| compound | space group | method | remark | Cd4Zn4Se3Te5–Cd4Mg4Se3Te5 mixing energy (Pm endmembers as reference) [meV per atom] |
|---|---|---|---|---|
| monoclinic Cd4Mg2Zn2Se3Te5 | Pm | PW91 | doubtful: it includes the strain energy of another functional's geometry | 14.49 |